Simulation summary

At the HSE06 level, Al₂In₅P₄As₃ (No. 160) (+1.6% biaxial strain in the (0001) plane) shows a calculated smallest direct gap of 1.222 eV, an energy relative to the unstrained cell of 5.793 meV/atom and a mean in-plane stress, positive in tension of 2.247 GPa. According to HSEsol, Ga₂BN₂P (No. 44) (-1% uniaxial strain along [001]) has a calculated smallest direct gap of 2.357 eV. According to HSE12s, Sn₂TiZrC₄ (No. 156) has a calculated smallest direct gap of 2.137 eV. According to r2SCAN, MgCdZn4Se2Te4 (C222) (+1.2% shear strain between [100] and [010]) has a calculated smallest direct gap of 1.645 eV. According to SCAN, GaZnAsS (No. 160) has a calculated smallest direct gap of 1.387 eV. According to HSE06, CdNa₂SiSe₄ (No. 121) has a calculated smallest direct gap of 3.033 eV. According to LDA, thallium hexafluoroarsenate (TlAsF₆) (No. 148) has a calculated smallest direct gap of 4.821 eV. At the HSE06 level, KNa2CdH5 (Immm) shows a calculated smallest direct gap of 2.923 eV.